Simulation summary

- zinc diphosphide [Pna2_1], (010) face, t_film = 5.1 Å: PBEsol E_surf 1.0 J/m2
- SrNiCu2 [R-3m], (11-20) surface, 6.2 Å film: TM (remark: doubtful: it includes the strain energy of another functional's geometry) E_surf 1.4 J/m2
- LiBaGaP2 [C2/m], (100) face, t_film = 5.4 Å: LDA (remark: doubtful: it includes the strain energy of another functional's geometry) E_surf 1.0 J/m2
- Nb4W5Mo [P4/mmm], (101) face, t_film = 12.5 Å: PBEsol E_surf 3.7 J/m2
- HfTiNiSi3 [Amm2], (010) face, t_film = 5.6 Å: mBEEF (remark: doubtful: it includes the strain energy of another functional's geometry) E_surf 1.9 J/m2
- CmCl3 [P6_3/m], (0001) face, t_film = 8.2 Å: PBEsol+U E_surf 0.4 J/m2
- Rh2Sb [Pnma], (100) face, t_film = 8.5 Å: N12 (remark: doubtful: it includes the strain energy of another functional's geometry) E_surf 1.5 J/m2
- SrIr2SnSb [P4/nmm], (100) face, t_film = 4.4 Å: r2SCAN E_surf 0.9 J/m2
- Fe3CoNi3 [R3m], (11-20) face, t_film = 4.9 Å: MACE-MPA-0 (machine-learned potential) E_surf 2.3 J/m2
- Fe2Ge [I4/mmm], (100) face, t_film = 7.6 Å: PBEsol E_surf 1.9 J/m2
- Ti4NbN4 [I4/m], (100) face, t_film = 10.0 Å: r²SCAN+rVV10 E_surf 2.7 J/m2
- YPt3P [I4mm], (100) face, t_film = 4.0 Å: PET-OMAD-S (machine-learned potential) E_surf 1.4 J/m2